First-principles data

Crystal & Space group & Case & Method & Result \\
\hline
LiCaTeI & P4/mmm & - & DFT-HSE06 & computed band-gap energy 2.99 eV \\
Li2MgH4 & Fd-3m & - & DFT-r2SCAN & volume 9.6 Å3/atom \\
NdRu2B2 & Fddd & - & PBEsol, Reuss's bound at 300 K & PBEsol Reuss bulk modulus K$_{R}$ at 300 K 182 GPa \\
Li$_{2}$PbSn$_{2}$ & No. 65 & compare: mixture & PBE against the same mixture & PBE energy relative to the mixture of competing phases 47 meV per atom \\